{"formula": "C", "sg": "Fd-3m", "case": "under a constant hydrostatic tension of 2 GPa, in tension along [111], other stresses relaxed, stress and strain counted from the hydrostatic state", "xc": "PBEsol", "true tensile stress (at 13.3% tensile strain) [GPa]": 86.3, "true tensile stress (at 13.8% tensile strain) [GPa]": 86.0, "true tensile stress (at 14.4% tensile strain) [GPa]": 85.5, "true tensile stress (at 15% tensile strain) [GPa]": 80.8}
{"formula": "decomposition of surface-bound SiHOH to surface-bound SiOH and hydrogen adatom on W(110)", "xc": "r2SCAN+rVV10//rev-vdW-DF2", "remark": "the same calculation in rev-vdW-DF2 missed its lab check", "activation barrier from the adsorbed reactant [eV]": 0.04}
{"formula": "amorphous Ga-Zn-O with Ga:Zn = 5:1", "case": "O atom (bonded to 2 Ga and 1 Zn; 3.15 Å from the defect) at an O vacancy (charge +2; the missing O was bonded to 3 Ga; nearest metals Ga at 2.3 Å, Ga at 2.3 Å, Ga at 2.6 Å, Ga at 2.8 Å and Ga at 3.5 Å)", "xc": "HSE06 on r2SCAN geometries", "remark": "such values missed their lab check; a learned potential made the glass", "quadrupole coupling C_Q of ¹⁷O [MHz]": 4.52}
{"formula": "amorphous Si3N4 with 4.3 NH2 and 4.3 NH per nm²", "case": "reaction N-H* + HfI4 → N-HfI3* + HI, 1.16 nm² cell, gas at 10 Pa", "xc": "transition-state theory on optB88-vdW//r2SCAN+rVV10", "remark": "r2SCAN+rVV10 missed its lab check on sticking probabilities; its edge-sharing tetrahedra may be unusually reactive; one patch of a glass that a learned potential made; the slab has a lower form", "log10 of the reaction probability per collision (250 °C)": 0.0}
{"formula": "Y2Rh3Ge", "sg": "R-3m", "xc": "r2SCAN", "remark": "not checked against measurements", "product ρλ of resistivity and mean free path (constant mean free path, along a) [×10⁻¹⁶ Ω m²]": 20.1, "product ρλ of resistivity and mean free path (constant mean free path, along c) [×10⁻¹⁶ Ω m²]": 8.16, "product ρλ of resistivity and mean free path (constant mean free path, averaged over directions) [×10⁻¹⁶ Ω m²]": 13.5}
{"formula": "perovskite CaTiO3 with 1 Ca vacancy and 1 O vacancy in 8 formula units", "case": "lowest arrangement found, stress-free, space group P1, pseudocubic axes a ≤ b ≤ c", "xc": "r2SCAN+rVV10", "remark": "not checked against measurements; functionals give different space groups; includes local shifts around the defects", "mean polar displacement of Ti along a [Å]": 0.035, "mean polar displacement of Ti along b [Å]": 0.108, "mean polar displacement of Ti along c [Å]": 0.000}
{"formula": "zinc-blende gallium arsenide", "case": "B dopant on an As site, charge 0", "xc": "r2SCAN", "remark": "such values missed their lab check, which had only other elements; one k-point can split like atoms by about 0.3 eV", "initial-state Ga 2p binding-energy shift from the perfect crystal (mean over 3 atoms 2.1 Å from the defect's centre) [eV]": -0.53, "initial-state Ga 2p binding-energy shift from the perfect crystal (one atom 3.3 Å from the defect's centre) [eV]": 0.74, "initial-state Ga 2p binding-energy shift from the perfect crystal (mean over 2 atoms 4.3 Å from the defect's centre) [eV]": -0.11}
{"formula": "Co(CH2CHCH)/CoSi(100) adsorption system (Co/Si-terminated, precovered with 15.4 Si atoms nm⁻²)", "case": "1.17 nm² cell", "xc": "RPBE//rev-vdW-DF2", "remark": "the same calculation in rev-vdW-DF2 missed its lab check on clean surfaces; the surface itself rearranges", "formation energy (against Co(s), CH4(g) and H2(g)) [eV]": 2.85, "change in adsorption energy from the clean surface (positive if weaker) [eV]": -1.18}
{"formula": "fluorinated α-Al2O3 (0001) surface, bridging F density 15.3 nm⁻², following replacement of 4.4 O nm⁻² at 2 F per O", "case": "1.37 nm² cell", "xc": "rev-vdW-DF2//r2SCAN+rVV10", "remark": "a rebuilt layer, which a real surface needn't reach", "shift of the vacuum level from the unmodified surface (against the potential deep in the slab) [eV]": 0.90}
{"formula": "reaction Al(hfac)(CH3)* → Al(hfac)* + CH3* on Cu(111)", "case": "hfac: hexafluoroacetylacetonate", "xc": "harmonic transition-state theory on optB88-vdW//rev-vdW-DF2", "remark": "the same calculation in rev-vdW-DF2 missed its lab check on barriers", "log10 of the forward rate constant in s⁻¹ (200 °C)": 1.2, "log10 of the forward rate constant in s⁻¹ (300 °C)": 3.1, "log10 of the forward rate constant in s⁻¹ (400 °C)": 4.5, "log10 of the backward rate constant in s⁻¹ (300 °C, per site at unit coverages)": 11.0}
{"formula": "clean Ge(100)-p(2×2) surface with asymmetric dimers", "case": "Zn atom (in C2H5Zn; bonded to C, and to Ge of the surface) of reacted ZnEt2 (split into C2H5Zn (on Ge) and C2H5 (on Ge)), coverage 0.78 per nm²", "xc": "HSE06 ΔSCF on r2SCAN+rVV10 geometries", "remark": "not checked against measurements; other products may be lower", "core-level Zn 2p3/2 binding-energy shift (relative to Zn bonded to 2 C in gaseous ZnEt2) [eV]": -1.50}
{"formula": "gas-phase dissociative electron attachment e⁻ + BMe(OH2) → B(OH2) + CH3⁻", "xc": "CCSD(T)//ωB97X-D3(BJ)", "remark": "not checked against measurements", "thermochemical threshold energy at 0 K [eV]": 3.86}
{"formula": "silicon-I", "case": "B-Pt pair (B_{Si}–Pt_{Si}), charge 0, spin 1/2, about C3v symmetry, nucleus: Si with 4 Si at 2.35 to 2.37 Å, 6.14 Å from the atom with the most spin, mean of 3 alike", "xc": "r2SCAN on HSE06 geometries", "remark": "the isotropic part lacks core polarization", "isotropic ²⁹Si hyperfine coupling a [MHz]": -25.6, "axial ²⁹Si hyperfine coupling b (A∥ = a + 2b) [MHz]": -4.71}
{"formula": "the transition state of the gas-phase ligand exchange WF6 + AlCl3 → WClF5 + AlCl2F", "case": "singlet path, step 1 of 2", "xc": "ωB97X-D3(BJ)", "W-F distance (bond that the reaction breaks) [Å]": 1.97, "W-F Mayer bond order (bond that the reaction breaks)": 0.63, "Al-Cl distance (bond that the reaction breaks) [Å]": 2.12, "Al-Cl Mayer bond order (bond that the reaction breaks)": 1.04, "W-Cl distance (bond that the reaction forms) [Å]": 3.31, "W-Cl Mayer bond order (bond that the reaction forms)": 0.20}
{"formula": "amorphous InGaZnO4 (cooled at 270 K/ps)", "case": "O atom (bonded to 2 In and 1 Ga; 3.19 Å from the defect) at an O vacancy (charge 0; the missing O was bonded to 2 In and 1 Ga; nearest metals In at 1.7 Å, In at 2.1 Å, Ga at 2.4 Å, Ga at 3.1 Å and Ga at 3.4 Å)", "xc": "r2SCAN", "remark": "such values missed their lab check; a learned potential made the glass; the structure isn't a minimum in HSE06", "quadrupole coupling C_Q of ¹⁷O [MHz]": 6.01, "field-gradient asymmetry η": 0.20}
{"formula": "borophosphosilicate glass (Si28B6P4O75, B:P:Si = 3:2:14)", "case": "reaction P=O + HF → P(F)-OH of one molecule with one P=O bond, at one 1.45 Å bond picked as typical, with the attacked P bonded to O at 1.45, O at 1.54, O at 1.57 and O at 1.60 Å, and the double bond's O to 1 P", "xc": "PBE0-D3(BJ) on r2SCAN+rVV10 geometries", "remark": "barely checked against measurements; the glass is a bond-switching model; other bonds change too; probably about 0.2 eV too low, to judge by coupled cluster on molecules; the highest of 2 saddles", "transition-state energy (relative to the free gas and the empty glass) [eV]": 0.46, "activation barrier (from the molecule's lowest state beside the bond) [eV]": 0.61}
{"formula": "the reaction MoH2Cp2(g) + 10 H2O2(g) → Mo(s) + 10 CO2(g) + 16 H2(g)", "xc": "r2SCAN+rVV10//rev-vdW-DF2", "remark": "this method missed its lab check, putting depositions too far uphill", "electronic reaction energy [eV]": -26.23, "reaction free energy with each gas at 1 bar (200 °C) [eV]": -37.46, "reaction free energy with each gas at 1 bar (300 °C) [eV]": -39.21, "reaction free energy with each gas at 1 bar (400 °C) [eV]": -40.98}
{"formula": "the gas-phase reaction ZnMe(OEt) → ZnMe + OEt", "xc": "a collision-limit estimate on CCSD(T)//PBE0-D3(BJ)", "remark": "not checked against measurements", "log10 of an upper bound on the high-pressure rate constant in s⁻¹ (200 °C)": -24.3, "log10 of an upper bound on the high-pressure rate constant in s⁻¹ (300 °C)": -16.8, "log10 of an upper bound on the high-pressure rate constant in s⁻¹ (400 °C)": -11.6}
{"formula": "α-cristobalite SiO2(101) with 4.9 Q3 silanols (single Si-OH) per nm²", "case": "reaction Hf-O-H* + ZnEt2 → Hf-O-ZnEt* + C2H6 (next cycle's ligand exchange; following O-H* + HfCl4 → O-HfCl3* + HCl and then O-HfCl3* + H2O → O-HfCl2(OH)* + HCl and then O-HfCl2(OH)* + H2O → O-HfCl(OH)2* + HCl and then O-HfCl(OH)2* + H2O → O-Hf(OH)3* + HCl; the grafted Hf is bonded to one O and one OH of the surface), 1.63 nm² cell", "xc": "transition-state theory on rev-vdW-DF2//r2SCAN+rVV10", "remark": "r2SCAN+rVV10 missed its lab check on barriers", "log10 of the rate constant of crossing the barrier in s⁻¹ (from the adsorbed state, 300 °C)": 7.5, "log10 of the rate constant of crossing the barrier in s⁻¹ (from the adsorbed state, 400 °C)": 8.3}
{"formula": "atomic Ca incorporated interstitially in a-C:H ([H] = 36 at.%)", "case": "charge 0, mean over cells' lowest sites", "xc": "r2SCAN+rVV10 on r2SCAN geometries", "remark": "not checked against measurements; the glass is a bond-switching model; the glass settled further in some cells; charge or spin leaves the guest in some cells; an electronic state is unsure", "solution energy (against bulk Ca) [eV]": 0.39, "solution energy (against a free Ca atom) [eV]": -1.85}
{"formula": "monoclinic (P21/c) Hf0.5Zr0.5O2 with Co on 3.12% of the cation sites and compensating vacancies on 1.56% of the O sites", "case": "stress-free, one quasi-random Zr16Hf15CoO63 cell", "xc": "r2SCAN+rVV10", "density [g/cm³]": 7.800, "effective polar phonon frequency [cm-1]": 348}
{"formula": "dissociation of adsorbed CH3CCHCCH into adsorbed CH2CCHCCH and H on the Al/Ir-terminated IrAl(110) surface", "xc": "harmonic transition-state theory on rev-vdW-DF2", "remark": "this method missed its lab check on barriers", "log10 of the forward rate constant in s⁻¹ (200 °C)": 3.6, "log10 of the forward rate constant in s⁻¹ (300 °C)": 5.0, "log10 of the forward rate constant in s⁻¹ (400 °C)": 6.1, "log10 of the backward rate constant in s⁻¹ (300 °C, per site at unit coverages)": 5.5}
{"formula": "4H-silicon carbide", "case": "Li dopant on a C site, on the 2a site with 4 Si neighbours at a mean 1.89 Å", "xc": "HSE06", "remark": "a charge may not be stable", "emission width at 300 K (electron capture at charge +2) [eV]": 0.46}
{"formula": "dissociation of Ti(cyclo[CCHCHCHCH])Cl3* into TiCl3* and cyclo[CCHCHCHCH]* on the Al-terminated Al3Ti(110) surface", "xc": "RPBE//rev-vdW-DF2", "remark": "this method puts whole depositions too far uphill", "reaction energy (each species adsorbed separately) [eV]": 0.43}
{"formula": "Al(dmap)(CH3) adsorbed on Ni(111)", "case": "dmap: 1-dimethylamino-2-propoxide", "xc": "optB88-vdW//rev-vdW-DF2", "remark": "the same calculation in rev-vdW-DF2 missed its lab check", "formation energy (against Al(s), CH4(g), H2O(g), NH3(g) and H2(g)) [eV]": 1.45}
{"formula": "a-InGaZnO (In:Ga:Zn = 4:1:1)", "case": "O atom (bonded to 2 In and 1 Ga; 3.25 Å from the defect) at an O vacancy (charge +2; the missing O was bonded to 4 In; nearest metals In at 2.2 Å, In at 2.2 Å, In at 2.7 Å, In at 3.4 Å and In at 3.7 Å)", "xc": "LAK on r2SCAN geometries", "remark": "such values missed their lab check; a learned potential made the glass; includes a lasting rearrangement of the glass", "quadrupole coupling C_Q of ¹⁷O [MHz]": 4.30}
{"formula": "an isolated pair of neutral H and Ni atoms", "case": "lowest electronic state found, relative to the separate atoms", "xc": "scalar-relativistic r2SCAN", "remark": "not checked against measurements", "interaction energy (0.25 Å apart) [eV]": 396.8, "interaction energy (0.3 Å apart) [eV]": 255.7, "interaction energy (0.35 Å apart) [eV]": 169.6, "interaction energy (0.4 Å apart) [eV]": 115.5, "interaction energy (0.45 Å apart) [eV]": 80.53, "interaction energy (0.5 Å apart) [eV]": 57.30}
{"formula": "gas-phase dissociation StBu⁺ (rearranged) → (CH3)2CS + CH3⁺", "case": "parent molecule: tert-butanethiyl radical", "xc": "ωB97M-V//ωB97X-D3(BJ)", "remark": "not checked against measurements", "dissociation energy at 0 K [eV]": 4.78}
{"formula": "monoclinic zirconium dioxide", "sg": "P21/c", "case": "Cu dopant on a Zr site, charge +2, spin 3/2, about C1 symmetry, nucleus: O with 3 Zr at 2.09 to 2.16 Å, 3.93 Å from the atom with the most spin", "xc": "HSE06", "remark": "a lower, rearranged state exists; the ground state is unsure; the sign means little, as η is near 1", "quadrupole coupling eQVzz/h of ¹⁷O [MHz]": -1.20, "field-gradient asymmetry η": 0.95}
{"formula": "polar orthorhombic (Pca21) HfO2 with La on 12.5% of the cation sites and Mo on 6.25% of the cation sites", "case": "stress-free, one quasi-random Hf26La4Mo2O64 cell, lowest unconstrained path found for polarization reversal in 32 formula units", "xc": "PBEsol", "remark": "not checked against measurements; the path passes a structure below both polar states", "switching barrier [meV per formula unit]": 15.2}
{"formula": "monoclinic hafnia", "sg": "P21/c", "case": "Zr-vacancy pair (Zr_{Hf}–V_{O}), on the O site with 3 Hf neighbours at a mean 2.08 Å, net spin 1 μB at charge +1 and 0 μB at charge 0, in a metastable form at charge 0", "xc": "r2SCAN", "remark": "the host also self-traps holes; such values missed their lab check", "emission width at 0 K (hole capture at charge 0) [eV]": 0.48}
{"formula": "gas-phase DEA channel CF3CH2OCF2CHF2 + e⁻ → CHF2CF2OCH2 + CF3⁻", "case": "parent molecule: 1,1,2,2-tetrafluoroethyl 2,2,2-trifluoroethyl ether", "xc": "PBE0-D3(BJ)//ωB97X-D3(BJ)", "remark": "not checked against measurements", "thermochemical threshold energy at 0 K [eV]": 2.39}